Calculated properties

Crystal & Symmetry & System & Theory & ΔE$_{f}$ [eV per atom] \\
\hline
tetragonal RbLuF$_{4}$ & P4/mmm, No. 123 & - & r2SCAN & -3.90 \\
C14 WFe$_{2}$ & - & nonmagnetic calculation & r2SCAN & 0.38 \\